First-principles data

When Va_O-Si_Hf in polar orthorhombic hafnia (space group Pca21) (charge -1, spin 1/2, on the O site with 3 Hf at a mean 2.10 Å, about C1 symmetry, nucleus: Hf with 6 O at 2.00 to 2.29 Å, 3.28 Å from the atom with the most spin) is calculated with HSE06 (remark: the electron may be partly the host's own; the isotropic part lacks core polarization), the ¹⁷⁷Hf A-tensor eigenvalue of smallest magnitude is 35.8 MHz, the intermediate-magnitude principal value of the ¹⁷⁷Hf hyperfine tensor is 37.3 MHz and the ¹⁷⁷Hf HFC principal value A_ii (greatest in magnitude) is 47.9 MHz.